DFT results

LAK on r2SCAN geometries gives a Ga atom (bonded to 4 O; 3.24 Å from the defect) at an O vacancy holding one H (charge -1; as H on metal; the missing O was bonded to 3 Ga; nearest metals Ga at 1.6 Å, Ga at 1.9 Å, Ga at 2.1 Å, Ga at 3.2 Å and Ga at 3.4 Å) in a-Ga2O3 (remark: such values missed their lab check; a learned potential made the glass; metals trap two of the electrons) a quadrupole coupling C_Q of ⁷¹Ga of -16.3 MHz.
DFT (r2SCAN) gives a Ga atom (bonded to 5 O; 3.82 Å from the defect) at an O vacancy holding one H (charge -1; as H on metal; the missing O was bonded to 1 In and 2 Ga; nearest metals Ga at 1.6 Å, Ga at 1.6 Å, In at 2.3 Å, In at 3.4 Å and Ga at 3.6 Å) in amorphous In-Ga oxide (In:Ga = 1:1) (remark: such values missed their lab check; a learned potential made the glass; metals trap two of the electrons, and in HSE06 such forms are almost never as stable as charge +1) a quadrupole coupling C_Q of ⁷¹Ga of 13.8 MHz and a field-gradient asymmetry η of 0.42.
HSE06 on r2SCAN geometries predicts that a Ga atom (bonded to 6 O; 3.65 Å from the defect) at an O vacancy holding one H (charge +1; as H on metal; the missing O was bonded to 1 In, 2 Ga and 1 Zn; nearest metals Ga at 1.9 Å, In at 2.4 Å, Zn at 2.5 Å, Ga at 2.6 Å and Ga at 3.5 Å) in a-InGaZnO (In:Ga:Zn = 3:2:1) (remark: such values missed their lab check; a learned potential made the glass) has a quadrupole coupling C_Q of ⁷¹Ga of 15.6 MHz.
HSE06 on r2SCAN geometries gives a Ga atom (bonded to 4 O; 3.53 Å from the defect) at interstitial H (charge -1; as H on metal; nearest metals In at 1.9 Å, In at 2.0 Å, In at 2.7 Å, In at 2.9 Å and In at 3.5 Å) in a-InGaZnO (In:Ga:Zn = 4:1:1) (remark: such values missed their lab check; a learned potential made the glass; usually not the lowest form at this charge) a quadrupole coupling C_Q of ⁷¹Ga of 10.0 MHz.
r2SCAN with semicore states gives a Ga atom (bonded to 4 O at 1.82 to 1.92 Å) in amorphous indium-gallium oxide (2:1 In:Ga) (pristine structure from quench run 3) (remark: such values missed their lab check; a learned potential made the glass) a quadrupole coupling C_Q of ⁷¹Ga of 22.5 MHz.
HSE06 on r2SCAN geometries predicts that a Ga atom (bonded to 4 O; 3.73 Å from the defect) at an O vacancy with one H 2.0 Å away (charge -1; as H on metal; the missing O was bonded to 3 Ga; the metals nearest to the vacant site are Ga at 1.2 Å, Ga at 1.5 Å, Ga at 2.9 Å, Ga at 3.3 Å and Ga at 3.5 Å) in amorphous Ga-Zn oxide (Ga:Zn = 5:1) (remark: such values missed their lab check; a learned potential made the glass; metals trap two of the electrons; includes a lasting rearrangement of the glass; the sign means little, as η is near 1) has a quadrupole coupling C_Q of ⁷¹Ga of -8.5 MHz.
LAK on r2SCAN geometries predicts that a Ga atom (bonded to 5 O at 1.84 to 2.08 Å) in a-InGaZnO (In:Ga:Zn = 5:1:6) (pristine structure from quench run 5) (remark: such values missed their lab check; a learned potential made the glass) has a quadrupole coupling C_Q of ⁷¹Ga of 12.7 MHz.
LAK on r2SCAN geometries gives a Ga atom (bonded to 5 O at 1.90 to 2.00 Å) in amorphous indium-gallium oxide (1:5 In:Ga) (pristine structure from quench run 5) (remark: such values missed their lab check; a learned potential made the glass) a quadrupole coupling C_Q of ⁷¹Ga of -12.9 MHz.
LAK on r2SCAN geometries predicts that a Ga atom (bonded to 4 O at 1.83 to 1.93 Å) in a-InGaZnO (In:Ga:Zn = 1:3:6) (pristine structure from quench run 7) (remark: such values missed their lab check; a learned potential made the glass) has a quadrupole coupling C_Q of ⁷¹Ga of 17.2 MHz.
DFT (r2SCAN) gives a Ga atom (bonded to 4 O; 2.97 Å from the defect) at an O vacancy (charge 0; the missing O was bonded to 2 Ga and 1 Zn; nearest metals Ga at 1.6 Å, Ga at 1.9 Å, Zn at 2.6 Å, Ga at 3.0 Å and Ga at 3.1 Å) in amorphous In-Ga-Zn oxide (In:Ga:Zn = 1:2:1) (remark: such values missed their lab check; a learned potential made the glass; the sign means little, as η is near 1) a quadrupole coupling C_Q of ⁷¹Ga of -9.3 MHz and a field-gradient asymmetry η of 0.97.
HSE06 on r2SCAN geometries predicts that a Ga atom (bonded to 5 O; to 4 O without the defect; 3.81 Å from the defect) at interstitial H (charge +1; as a hydroxyl; nearest metals Ga at 2.5 Å, Ga at 2.6 Å, Ga at 2.8 Å, Ga at 2.9 Å and In at 3.1 Å) in amorphous In-Ga oxide (In:Ga = 1:2) (remark: such values missed their lab check; a learned potential made the glass; includes a lasting rearrangement of the glass) has a quadrupole coupling C_Q of ⁷¹Ga of -17.4 MHz.
HSE06 on r2SCAN geometries predicts that a Ga atom (bonded to 5 O; 3.28 Å from the defect) at an O vacancy (charge 0; the missing O was bonded to 2 In and 1 Ga; nearest metals Ga at 1.5 Å, In at 2.4 Å, In at 2.5 Å, Zn at 2.9 Å and Ga at 2.9 Å) in a-InGaZnO (In:Ga:Zn = 2:3:1) (remark: such values missed their lab check; a learned potential made the glass) has a quadrupole coupling C_Q of ⁷¹Ga of 21.8 MHz.